{"formula": "cubic CaO6Ra2Se", "sg": "Fm-3m", "xc": "PET-MAD-S 1.6 (machine-learned potential)", "polycrystalline longitudinal sound velocity [km/s]": 5.200, "vt (polycrystal) [km/s]": 3.084, "θD^el [K]": 418.8}
{"formula": "WPd3", "sg": "I4/mmm", "case": "Li substituting for Pd (site 2 of 2), 3.7% Li", "xc": "r2SCAN", "DOS within ~0.4 eV of EF [states/eV per atom]": 0.622}